{"formula": "SiMe3(NHSiMe3) adsorbed on a free sheet of graphene", "case": "molecular adsorbate, areal density 0.77 nm⁻²", "xc": "r2SCAN+rVV10", "shortest nonbonded H···C distance between adsorbate H and surface C [Å]": 2.73}